Calculated properties

We ran B2GP-PLYP-D3(BJ)//ωB97X-D3(BJ) on the gas-phase dissociative electron attachment e⁻ + Ru(chd) → Ru⁻ + chd (chd: 1,3-cyclohexadiene) (remark: not checked against measurements; an atom's spin-orbit lowering may be too small) and found that its thermochemical threshold at 0 K is 1.76 eV.

We ran CCSD(T)//ωB97X-D3(BJ) on the gas-phase dissociative electron attachment e⁻ + GaMe2(OiPr) → GaMe(OiPr)⁻ + CH3 (remark: not checked against measurements) and found that its thermochemical threshold at 0 K is 1.68 eV.